Simulation summary

Q: What does LAK on r2SCAN geometries give for an O atom (bonded to 2 In, 1 Ga and 1 Zn; 3.04 Å from the defect) at interstitial H (charge -1; as H on metal; nearest metals Zn at 1.8 Å, In at 1.8 Å, Ga at 2.3 Å, Zn at 2.6 Å and In at 3.5 Å) in amorphous multicomponent oxide with In, Ga and Zn cations in a mole ratio of 3:1:2 (remark: such values missed their lab check; a learned potential made the glass; usually not the lowest form at this charge)?
A: The C_Q(¹⁷O) is 2.06 MHz.

Q: What does r²SCAN give for an O atom (bonded to 4 In; 3.05 Å from the defect) at interstitial H (charge -1; as H on metal; nearest metals In at 1.9 Å, In at 2.0 Å, In at 2.9 Å, In at 3.0 Å and In at 3.2 Å) in amorphous In₂O₃ (remark: such values missed their lab check; a learned potential made the glass; usually not the lowest form at this charge)?
A: The C_Q(¹⁷O) is -3.32 MHz and the EFG asymmetry parameter η is 0.52.